DFT-r2SCAN predicts that the F_C–B_Si pair in 4H-silicon carbide (P63mc, no. 186) (4H polytype, charge +2, Cs symmetry, local vibrational mode: the highest of 2, mostly of atoms other than the defect's B and F, in a phonon gap) has a share of the mode's kinetic energy (on a C 1.64 Å from the defect's B) of 0.22, a share of the mode's kinetic energy (on a nearby C, the higher in share of 2 such) of 0.22, a share of the mode's kinetic energy (on a C 1.63 Å from the defect's B) of 0.10, a share of the mode's kinetic energy (on a nearby C, the lower in share of 2 such) of 0.08 and a share of the mode's kinetic energy (on the defect's B) of 0.03. DFT-r2SCAN gives a N_i center in GaN (gallium nitride) (charge -1, Cs symmetry, local vibrational mode: the 5th highest of 5, in a phonon gap) a share of the mode's kinetic energy (on the defect's N) of 0.47, a share of the mode's kinetic energy (on a nearby Ga) of 0.17, a share of the mode's kinetic energy (on a Ga 1.84 Å from the defect's N, the higher in share of 2 such) of 0.06, a share of the mode's kinetic energy (on a Ga 1.84 Å from the defect's N, the lower in share of 2 such) of 0.06, a share of the mode's kinetic energy (on an N 1.45 Å from the defect's N) of 0.03 and an angle of the motion from the c axis (for the defect's N) of 19 degrees. DFT-r2SCAN gives the Sb_Si–C_Si pair in Si (silicon) (charge 0, C3v symmetry, local vibrational mode: the only one, 2-fold degenerate) a share of the mode's kinetic energy (on the defect's C) of 0.80, a share of the mode's kinetic energy (on a Si 1.94 Å from the defect's C, the highest in share of 3 such) of 0.07, a share of the mode's kinetic energy (on a Si 1.94 Å from the defect's C, the 2nd highest in share of 3 such) of 0.07 and a share of the mode's kinetic energy (on a Si 1.94 Å from the defect's C, the 3rd highest in share of 3 such) of 0.06. DFT-r2SCAN gives Sn on Ge's site next to interstitial H in zinc-blende SiGe (F-43m) (an ordered alloy, charge -1, C3v symmetry, local vibrational mode: the 2nd highest of 4, a bend or wag of H across its bond to Si, 2-fold degenerate) (remark: the cell may be too small) a share of the mode's kinetic energy (on the defect's H) of 0.98. DFT-r2SCAN predicts that interstitial H next to interstitial O in InGaZnO4 (P2/m) (Ga and Zn ordered in rows, charge +1, C1 symmetry, local vibrational mode: the 3rd highest of 4, shared by the defect's O and H) has a share of the mode's kinetic energy (on an O 1.45 Å from the defect's O) of 0.49, a share of the mode's kinetic energy (on the defect's O) of 0.41 and a share of the mode's kinetic energy (on the defect's H) of 0.09. DFT-r2SCAN gives the N_i–Si_Hf pair in monoclinic hafnium oxide (P21/c, no. 14) (charge -1, at a 4-fold site of O, C1 symmetry, local vibrational mode: the 3rd highest of 4, mainly a stretch of O-Si) a share of the mode's kinetic energy (on an O 1.65 Å from the defect's Si, the higher in share of 2 such) of 0.44, a share of the mode's kinetic energy (on an O 1.65 Å from the defect's Si, the lower in share of 2 such) of 0.24, a share of the mode's kinetic energy (on the defect's Si) of 0.15 and a share of the mode's kinetic energy (on an O 1.69 Å from the defect's Si) of 0.08. DFT-r2SCAN predicts that the H_i–Mg_Si pair in alpha-quartz silica (P3221, no. 154) (charge -1, C1 symmetry, local vibrational mode: the 2nd highest of 3, a bend or wag of H across its bond to O, in a phonon gap) has a share of the mode's kinetic energy (on the defect's H) of 0.75, a share of the mode's kinetic energy (on a nearby O) of 0.05, a share of the mode's kinetic energy (on an O 0.98 Å from the defect's H) of 0.04, a share of the mode's kinetic energy (on a nearby Si) of 0.03 and an angle of the motion from the c axis (for the defect's H) of 83 degrees. DFT-r2SCAN predicts that a H_i center in wurtzite beryllium oxide (charge -1, C3v symmetry, local vibrational mode: the 2nd highest of 2) has a share of the mode's kinetic energy (on the defect's H) of 0.95 and an angle of the motion from the c axis (for the defect's H) of 0 degrees. DFT-r2SCAN gives B on Mg's site next to B on Mg's site in MgO (Fm-3m) (charge 0, C2 symmetry, local vibrational mode: the highest of 6, shared by the defect's B and B) (remark: the structure may be metastable in r2SCAN) a share of the mode's kinetic energy (on one of the defect's two B) of 0.48, a share of the mode's kinetic energy (on the other of the defect's two B) of 0.48 and an angle of the motion from a ⟨111⟩ direction (for one of the defect's two B) of 6 degrees. DFT-r2SCAN predicts that the Ge_In–C_O pair in bixbyite indium oxide (charge +3, C1 symmetry, local vibrational mode: the 3rd highest of 4) has a share of the mode's kinetic energy (on an O 1.29 Å from the defect's C) of 0.42, a share of the mode's kinetic energy (on an O 1.28 Å from the defect's C) of 0.39 and a share of the mode's kinetic energy (on the defect's C) of 0.18. DFT-r2SCAN gives the C_Si–C_Si pair in beta-silicon nitride (P63/m, no. 176) (charge +1, Cs symmetry, local vibrational mode: the 5th highest of 5, mainly a stretch of N-C, in a phonon gap) (remark: may lie within the host's longitudinal optical band) a share of the mode's kinetic energy (on an N 1.55 Å from the defect's C) of 0.40, a share of the mode's kinetic energy (on the defect's C with the longer distance to its nearest N) of 0.24, a share of the mode's kinetic energy (on an N 1.52 Å from the defect's C) of 0.04, a share of the mode's kinetic energy (on an N 1.46 Å from the defect's C) of 0.03, a share of the mode's kinetic energy (on an N 1.54 Å from the defect's C) of 0.03 and an angle of the motion from the c axis (for the defect's C with the longer distance to its nearest N) of 40 degrees. DFT-r2SCAN predicts that the Si_In–P_In pair in InP (indium phosphide) (charge +1, Cs symmetry, local vibrational mode: the 5th highest of 10 found about its light atoms) (remark: the defect has a further local mode, which wasn't calculated; further local modes may be missing) has a share of the mode's kinetic energy (on the defect's P) of 0.45, a share of the mode's kinetic energy (on a P 2.29 Å from the defect's P, the higher in share of 2 such) of 0.23, a share of the mode's kinetic energy (on a P 2.29 Å from the defect's P, the lower in share of 2 such) of 0.23, a share of the mode's kinetic energy (on a P 2.27 Å from the defect's P) of 0.05 and an angle of the motion from a ⟨110⟩ direction (for the defect's P) of 3 degrees. DFT-r2SCAN predicts that the N_O–N_O pair in corundum (alumina) (charge +2, C1 symmetry, local vibrational mode: the only one, mainly a stretch of N-N) has a share of the mode's kinetic energy (on the other of the defect's two N) of 0.50, a share of the mode's kinetic energy (on one of the defect's two N) of 0.50 and an angle of the motion from the c axis (for the other of the defect's two N) of 36 degrees. DFT-r2SCAN gives a N_i center in ordered Hf0.5Zr0.5O2 (Pc, no. 7) (polar orthorhombic phase, Hf and Zr in alternate (001) planes, charge +1, C1 symmetry, local vibrational mode: the only one) a share of the mode's kinetic energy (on the defect's N) of 0.67, a share of the mode's kinetic energy (on an O 1.40 Å from the defect's N) of 0.26 and a share of the mode's kinetic energy (on an O 1.51 Å from the defect's N) of 0.06. DFT-r2SCAN gives the H_i–Al_Ga pair in β-gallium oxide (C2/m, no. 12) (charge +1, at a 6-fold site of Ga, Cs symmetry, local vibrational mode: the 2nd highest of 2, a bend or wag of H across its bond to O) a share of the mode's kinetic energy (on the defect's H) of 0.93 and a share of the mode's kinetic energy (on an O 0.97 Å from the defect's H) of 0.05. DFT-r2SCAN predicts that the O_i–O_i pair in monoclinic zirconia (charge +2, C1 symmetry, local vibrational mode: the highest of 2, mainly a stretch of O-O) has a share of the mode's kinetic energy (on the defect's O with the longer distance to its nearest O) of 0.50 and a share of the mode's kinetic energy (on an O 1.48 Å from the defect's O) of 0.49. DFT-r2SCAN gives the C_i–As_C pair in C (carbon) (Fd-3m, no. 227) (charge 0, Cs symmetry, local vibrational mode: the 3rd highest of 4 found about its light atoms) (remark: the defect's name may not fit its relaxed structure; the defect has a further local mode, which wasn't calculated) a share of the mode's kinetic energy (on the defect's C) of 0.27, a share of the mode's kinetic energy (on a nearby C, the highest in share of 3 such) of 0.20, a share of the mode's kinetic energy (on a C 1.44 Å from the defect's C) of 0.13, a share of the mode's kinetic energy (on a nearby C, the 2nd highest in share of 3 such) of 0.13, a share of the mode's kinetic energy (on a C 1.45 Å from the defect's C) of 0.10 and a share of the mode's kinetic energy (on a nearby C, the 3rd highest in share of 3 such) of 0.08. DFT-r2SCAN predicts that a B_As center in GaAs (gallium arsenide) (charge 0, C3v symmetry, local vibrational mode: the 2nd highest of 2) (remark: less sure, as it changed much in a smaller cell) has a share of the mode's kinetic energy (on the defect's B) of 0.80, a share of the mode's kinetic energy (on a Ga 2.08 Å from the defect's B, the highest in share of 3 such) of 0.04, a share of the mode's kinetic energy (on a Ga 2.08 Å from the defect's B, the 2nd highest in share of 3 such) of 0.04, a share of the mode's kinetic energy (on a Ga 2.08 Å from the defect's B, the 3rd highest in share of 3 such) of 0.04 and an angle of the motion from a ⟨111⟩ direction (for the defect's B) of 0 degrees. DFT-r2SCAN predicts that a N_O center in HfSiO4 (hafnium silicate) (I41/amd, no. 141) (charge -1, Cs symmetry, local vibrational mode: the 2nd highest of 2, in a phonon gap) (remark: may lie within the host's longitudinal optical band) has a share of the mode's kinetic energy (on the defect's N) of 0.28, a share of the mode's kinetic energy (on a Si 1.65 Å from the defect's N) of 0.18 and an angle of the motion from the c axis (for the defect's N) of 46 degrees.